formula	space group	case	theory	result
monoclinic PtSeTe	C2/m, No. 12	Ga replacing Pt (GaPt) (next to 6 Se), 1 in 12	rVV10	density of states within about 0.4 eV of the Fermi level 0.329 states/eV per atom
tetragonal Pt2Cu3	P42/m, No. 84	-	DFT-r2SCAN	density of states within about 0.4 eV of the Fermi level 0.589 states/eV per atom
hexagonal zirconium monoxide	-	-	optB86b-vdW	density of states within about 0.4 eV of the Fermi level 0.096 states/eV per atom
BaSrMg10Ni4	C2/m	-	SCAN+rVV10	density of states within about 0.4 eV of the Fermi level 0.559 states/eV per atom
Sc2Ni3Zn	P63/mmc	Mg substituting for Sc, 1 in 12	DFT-PBEsol	density of states within about 0.4 eV of the Fermi level 0.622 states/eV per atom
Ti2GaN	P63/mmc	Ni substituting for Ga, 1 in 8	HSE03	density of states within about 0.4 eV of the Fermi level 0.353 states/eV per atom
hexagonal Ba2Sr3InGa5	P-6m2, No. 187	Zn replacing Ga (ZnGa) (3-fold site), 1 in 20	DFT-PBEsol	density of states within about 0.4 eV of the Fermi level 0.582 states/eV per atom
monoclinic Rh3Pt5	C2, No. 5	neutral Pt monovacancy (VPt) (next to 8 Pt and 4 Rh), 32-atom cell	DFT-PBEsol	density of states within about 0.4 eV of the Fermi level 1.541 states/eV per atom
hexagonal LaAg3Zn2	P6/mmm, No. 191	neutral Zn monovacancy (VZn), 36-atom cell	r²SCAN+SOC	density of states within about 0.4 eV of the Fermi level 0.561 states/eV per atom
orthorhombic Ta2NbWSe8	Pmm2, No. 25	N replacing Se (NSe) (next to 1 Ta and 2 W), 1 in 16	r²SCAN+rVV10	density of states within about 0.4 eV of the Fermi level 0.498 states/eV per atom
B2 TiRu	Pm-3m, No. 221	Y replacing Ti (YTi), 1 in 16	DFT-r2SCAN	density of states within about 0.4 eV of the Fermi level 0.254 states/eV per atom
tetragonal Ti2AgAl5	P4/mmm, No. 123	Ge replacing Al (GeAl) (next to 8 Al and 4 Ti), 1 in 20	DFT-PBEsol	density of states within about 0.4 eV of the Fermi level 0.459 states/eV per atom
monoclinic Ti3Co2Pd2As4	Pm, No. 6	-	r²SCAN+SOC	density of states within about 0.4 eV of the Fermi level 0.632 states/eV per atom
monoclinic ScAu8Ag2	C2/m, No. 12	-	DFT-PBEsol	density of states within about 0.4 eV of the Fermi level 0.285 states/eV per atom; shear modulus (Hill average) 41.85 GPa; Young's modulus (Hill average) 115.1 GPa; Poisson's ratio (Hill average) 0.376; longitudinal speed of sound in a polycrystal 3.596 km/s; transverse speed of sound in a polycrystal 1.605 km/s
rhombohedral Ca2Pt3Zn	R-3m, No. 166	-	HSE12	density of states within about 0.4 eV of the Fermi level 0.255 states/eV per atom
La2Co3RuGe4	C222	Rh substituting for Co (site 2 of 3), 1 in 9	DFT-PBEsol	density of states within about 0.4 eV of the Fermi level 0.666 states/eV per atom; spin polarisation near the Fermi level 9.02 %; largest spin moment on one atom 0.557 μB
Heusler ScPd2Sn	-	Ta replacing Sc (TaSc), 1 in 8	r²SCAN+SOC	density of states within about 0.4 eV of the Fermi level 0.431 states/eV per atom
tetragonal Pt4TiPd3Si2Ge2	I4mm, No. 107	-	DFT-PBEsol	density of states within about 0.4 eV of the Fermi level 0.463 states/eV per atom; energy of mixing from Pt2Pd2SiGe and Pt2Ti2SiGe in the P4mm structure 49.38 meV/atom
cubic NbMo15	Pm-3m, No. 221	neutral B in an interstitial position (B_i), 32-atom cell	DFT-HSE06	density of states within about 0.4 eV of the Fermi level 0.468 states/eV per atom
cubic NbCo4Ni	F-43m, No. 216	-	DFT-PBEsol	density of states within about 0.4 eV of the Fermi level 1.460 states/eV per atom; spin polarisation near the Fermi level -54.43 %; largest spin moment on one atom 1.008 μB
tetragonal HfZrInAl	P4mm, No. 99	neutral In-on-Al antisite defect (InAl), 32-atom cell	DFT-r2SCAN	density of states within about 0.4 eV of the Fermi level 0.615 states/eV per atom
tetragonal NbMnAu2	P4/mmm, No. 123	neutral B in an interstitial position (B_i), 32-atom cell	DFT-r2SCAN	density of states within about 0.4 eV of the Fermi level 0.572 states/eV per atom; net spin moment of the cell 0.000 μB; largest spin moment on one atom 4.048 μB
antiperovskite Sc3InN	-	-	DFT-HSE06	density of states within about 0.4 eV of the Fermi level 0.383 states/eV per atom
tetragonal Ba2NiO4	I4/mmm, No. 139	K replacing Ba (KBa), 25% K	DFT (LDA)	density of states within about 0.4 eV of the Fermi level 0.935 states/eV per atom; spin polarisation near the Fermi level -45.93 %; net spin moment of the cell 2.684 μB; largest spin moment on one atom 0.543 μB
Sc4Pd2CuIn	R-3m	neutral In-on-Pd antisite, 32-atom cell	TM	density of states within about 0.4 eV of the Fermi level 0.740 states/eV per atom
CrNi3Te4	P-43m	-	DFT (LDA)	density of states within about 0.4 eV of the Fermi level 0.867 states/eV per atom; largest spin moment on one atom 0.000 μB
rhombohedral Sc2BiSe	R3m, No. 160	neutral Sc monovacancy (VSc) (site 2 of 2), 28-atom cell	DFT-PBEsol	density of states within about 0.4 eV of the Fermi level 0.662 states/eV per atom
monoclinic W2As3	C2/m, No. 12	Ir replacing W (IrW) (8-fold site), 1 in 12	BLYP	density of states within about 0.4 eV of the Fermi level 0.392 states/eV per atom
cubic Mg3Ni2Ga	Fd-3m, No. 227	neutral C in an interstitial position (C_i), 24-atom cell	SCAN	density of states within about 0.4 eV of the Fermi level 0.417 states/eV per atom
Ge7Si3C4	Cm	-	DFT-HSE06	density of states within about 0.4 eV of the Fermi level 0.110 states/eV per atom
monoclinic Sr6Zn5Al	P2/m, No. 10	Pb replacing Al (PbAl), 1 in 4	SOGGA	density of states within about 0.4 eV of the Fermi level 0.683 states/eV per atom
tetragonal Y2Pt9Sb	P4/mmm, No. 123	Bi replacing Sb (BiSb), 1 in 4	r²SCAN+SOC	density of states within about 0.4 eV of the Fermi level 0.487 states/eV per atom